Computed values

TASK predicts that C_O-H complex near the a-Al2O3/a-In3GaZn2O8 interface (2.3 Å into the amorphous In3GaZn2O8 from interface 1) (remark: one site in one model; shallow levels aren't counted; the passivant doesn't stay bonded at the defect; includes a wider rearrangement of the stack; its depth differs with its charge) has a stable defect charge at EF − EV = 0, with EV that of a-In3GaZn2O8 of 7 e and a stable charge state at the CBM of amorphous In3GaZn2O8 of -1 e.